AlGaNP in Cm, monoclinic, +0.8% biaxial strain parallel to (001)
functional: r2SCAN
a: 13.11 Å
b lattice parameter: 3.528 Å
cell parameter along the c axis: 8.219 Å
density: 3.863 g/cm³
mean NN distance: 2.060 Å
distance from phosphorus to the closest atom in its first coordination shell: 2.236 Å

CdMnTe2 in I-42d, tetragonal
functional: PBE
formation energy per atom: -0.30 eV per atom

Sn2Cd3Se4Te in I4mm
functional: LDA
density: 6.970 g/cm³
mean NN distance: 2.806 Å
a: 4.098 Å
cell parameter along the c axis: 28.89 Å
avg. NN distance at the Cd site (6 neighbors): 2.878 Å

tin dioxide in P6_222, hexagonal
functional: AM05
electron effective mass: 0.36 m₀
experiment: SnO2 (P42/mnm): electron mass 0.3 m_e (density-of-states)

Si5Sn in P3m1, trigonal, cell parameters taken from GeSi5
functional: GFN1-xTB (tight binding)
G_VRH: 32.69 GPa
polycrystalline Young's modulus (Hill): 88.43 GPa
stiffness matrix element C11: 147.7 GPa
stiffness matrix element C12: 78.95 GPa
stiffness matrix element C13: 67.72 GPa
stiffness matrix element C33: 177.9 GPa

O4SiSn in Cmmm, orthorhombic, +0.75% biaxial strain parallel to (001)
functional: PBEsol
cell volume per atom: 10.1 A^3/atom

S4TiZr in P3m1, trigonal, uniaxial [11-20] strain of -1.5%
functional: WC
remark: doubtful: the gap is so narrow that the bands may be inverted
harmonic average of the effective mass of holes over crystal directions: 0.309 m₀

hydrogen sulfide in P4_2nm, tetragonal
functional: rev-vdW-DF2
electron effective mass: 0.36 m₀

K2MnO6Sn2 in C222_1, orthorhombic
functional: r2SCAN
net magnetization: 0.45 Bohr magnetons per atom

HZO in P-4m2, tetragonal, under +3.6% shear between [001] and [110]
functional: HSE06@PBE
theoretical E_gap: 6.32 eV

B4N3Sb in Cm, monoclinic
functional: r2SCAN
density: 3.941 g/cm³
mean NN distance: 1.574 Å
a: 9.403 Å
b lattice parameter: 2.624 Å
cell parameter along the c axis: 7.588 Å
angle between the a and c axes of the conventional cell: 111.3 degrees

Al2LaO6Y in I-42m, tetragonal
functional: PBE0@PBE
theoretical Eg^dir: 6.148 eV